First-principles data

- c-boron nitride, B antisite on the N site, net spin 0 μB at charge +2 and 1 μB at charge +1: r2SCAN (remark: the spin is unsure; one charge would lose its carrier to a band; such values missed their lab check) emission width at 0 K (electron capture at charge +2) 0.52 eV